Calculated properties

Compound, Case, Theory, Remark, 0 K dissociation energy [eV]
gas-phase dissociation MnCp(CO)2(NCMe)⁺ → MnCp(CO)(NCMe)⁺ + CO, NCMe: acetonitrile, ωB97M-V//ωB97X-D3(BJ), not checked against measurements; far from the other functionals; the double hybrid and the other functionals disagree; a ground state's spin is unsure, 0.59